First-principles data

compound & system & method & remark & ⟨M–O⟩ bond length of 4-coordinated O at the positive polar (P⁺) termination [Å] & average net atomic charge (Bader) of oxygen with 4 cation neighbors at the polarization's positive face [e] \\
\hline
a free-standing (001) film of 2 cation layers cut from polar orthorhombic (Pca21) HfO2 & polar axis c, with 1 × (F⁻ added on the positive face and O replaced by F on the negative face) per 26 Å² cell, faces named by its polarization as cut & r²SCAN+rVV10 & not checked against measurements; the film left that phase as it relaxed, and what it became depends on the search & 2.19 & -1.34 \\